Simulation summary

Formula, System, Theory, Result
"intermediate of H₂O₂-mediated oxidation of the Ge–Si bond of GeH₂(SiH₃)–SiH₃, a cluster model of SiGe, in water", "4 further explicit waters, etchant at 1 mol/L, multistep oxidation; at this point: with the bond whole", B3LYP-D4/C-PCM, Ge–Si(leaving group) distance 2.396 Å
first transition state in the aqueous oxidation of the Ge-Si bond of GeH(SiH₃)₂-SiH₃ (a cluster model of SiGe) by ClO⁻, "3 further explicit waters, etchant at 1 mol/L, multistep oxidation; at this point: Si-O forms", B3LYP-D4/C-PCM, Ge–Si(leaving group) distance 2.393 Å; modulus of the imaginary frequency ωi 61 cm⁻¹